First-principles data

compound & space group & theory & result \\
\hline
K$_2$SnCl$_4$·H$_2$O & Pnma & r2SCAN & mean Bader effective charge Q$_B$ of K 0.87 e; mean Bader effective charge Q$_B$ of Sn 1.29 e; mean Bader effective charge Q$_B$ of O -1.24 e; mean Bader effective charge Q$_B$ of H 0.60 e; mean Bader effective charge Q$_B$ of Cl -0.75 e \\
V$_4$Zn$_2$CN & P$\bar{3}$m1 & r2SCAN & shear modulus 118 GPa; elastic modulus 288 GPa; ν 0.22; mass density 6.40 g/cm3; bulk modulus 170 GPa; universal anisotropic index 0.07 \\
Sc$_3$ZnAl$_3$Si$_2$ & P$\bar{6}$2m & r2SCAN & ε″ (interband, 0.5 eV) 29; ε″ (interband, 0.75 eV) 34; ε″ (interband, 1 eV) 30; ε″ (interband, 1.25 eV) 30; ε″ (interband, 1.5 eV) 26; ε″ (interband, 2 eV) 24 \\
V5Mo4Ru & P4/mmm & r2SCAN & unscreened intraband plasma energy 5.95 eV; lowest bare plasma energy over all polarisations 5.04 eV; lowest volume plasmon energy E$_p$ 11.18 eV; plasmonic quality factor −ε$_1$/ε$_2$ at 633 nm 0.05; total solar absorptance of an opaque surface 34 %; visible light transmittance of a 10 nm film 14 % \\